DFT results

## TiNb5Al2C4 (P3m1)
DFT-PBEsol results
electronic DOS in a window of about ±0.4 eV centered on the Fermi energy: 0.316 states/eV per atom
Voigt–Reuss–Hill shear modulus: 143.2 GPa
polycrystalline Young's modulus (Hill): 347.4 GPa
c11: 397.3 GPa
c12: 97.09 GPa
c13: 124.5 GPa